Computed values

With rev-vdW-DF2, we obtain for the CH<sub>3</sub>C(O)<sub>2</sub>CHC(CH<sub>3</sub>)O* + O* → CH<sub>3</sub>C(O)<sub>2</sub>CHC(CH<sub>2</sub>)O* + OH* step on the (10-15) surface of Ru (remark: this method missed its lab check) a ΔE‡ from the separately adsorbed reactants of 1.23 eV.